r2SCAN+D4 predicts that C2Br3N (P21/c) (at 1.5 GPa) has a calculated bandgap energy of 3.0 eV.
DD-r2SCANH predicts that triclinic C₃F₆ (No. 2) (at p = 4 GPa) has a calculated bandgap energy of 9.4 eV.
r2SCAN+SOC gives Ba2Nb5O9 (P4/mmm) (+1% biaxial strain in the (001) plane) a calculated bandgap energy of 0.0 eV.
optB86b-vdW predicts that wurtzite cadmium sulfide (No. 186) has a calculated bandgap energy of 1.1 eV. Experiment gives it a band gap of 2.42 eV (hexagonal).
PBEsol predicts that tetragonal Ba-Pt-Ag-Sn compound Ba₂Pt₃AgSn₄ (No. 115) has a calculated bandgap energy of 0.0 eV.
HSE06 gives orthorhombic Mg-Cd-Ga compound MgCd₃Ga₅ (No. 42) (+2.4% shear deformation between [100] and [001]) a calculated bandgap energy of 0.0 eV.
vdW-DF3-opt1 predicts that Y5AsSe4 (Immm) has a calculated bandgap energy of 0.0 eV.
HSE06 predicts that triclinic copper(II) hexafluorosilicate (No. 2) (at the lattice parameters of CuGeF₆) has a calculated bandgap energy of 4.7 eV.
MS-PBEl predicts that hexagonal La-Ag-Al compound LaAg₃Al₂ (No. 191) has a calculated bandgap energy of 0.0 eV.
HSE06 gives hexagonal sodium iron hydride NaFeH₃ (No. 194) (spiral magnetic structure, 90° turn angle) a calculated bandgap energy of 3.0 eV.
r2SCAN predicts that tetragonal iridium oxide (No. 136) has a calculated bandgap energy of 0.0 eV. In the lab, it shows a band gap of 0 eV (rutile, metallic, no gap).
PBEsol+DMFT predicts that rhombohedral iron cobalt silicide Fe₄CoSi₂ (No. 166) has a calculated bandgap energy of 0.0 eV.
PBEsol predicts that CsKTi2O12I2 (C2) (+2.4% biaxial strain in the (001) plane) has a calculated bandgap energy of 1.8 eV.
HSEsol gives monoclinic Hf₂Te₃SeCl₄ (No. 8) (at the lattice parameters of Hf₂Te₃SCl₄) a calculated bandgap energy of 1.0 eV.
r2SCAN+D3(BJ) gives stannite-type Cu₂HgSnSe₄ (biaxially strained by -2% in the (001) plane) a calculated bandgap energy of 0.0 eV. Experiment gives unstrained Cu2HgSnSe4 (tetragonal, I-42m) a band gap of 0.17 eV.
M06-2X gives ZrTi2Pt2NiGe3 (P1) (P1 order with 56% unlike pairs) a calculated bandgap energy of 2.9 eV.
SOGGA predicts that tetragonal cerium cobalt nickel arsenide CeCoNiAs₂ (No. 129) has a calculated bandgap energy of 0.0 eV.
PBEsol predicts that orthorhombic Ba-Cu-Zn compound BaCuZn₂ (No. 63) has a calculated bandgap energy of 0.0 eV.
PBEsol+DMFT predicts that trigonal W₂NbS₅Te (No. 156) has a calculated bandgap energy of 0.0 eV.
HSE06 gives rhombohedral In₆AlAs₆P (No. 160) (biaxially strained by -2% in the (0001) plane) a calculated bandgap energy of 0.8 eV.
PBEsol gives Mn2Fe3Co2Ni3 (P4/mmm) a calculated bandgap energy of 0.0 eV.
r2SCAN predicts that orthorhombic potassium sodium tantalum oxide KNaTa₂O₆ (No. 38) has a calculated bandgap energy of 2.7 eV.
r2SCAN predicts that triclinic ZnBiAsO₅ (No. 2) (at the lattice parameters of MnBiAsO₅) has a calculated bandgap energy of 3.7 eV.
BEEF-vdW gives hexagonal Pt₂GeSi₂ (No. 194) (at the lattice parameters of Pt₂SnSi₂) a calculated bandgap energy of 0.0 eV.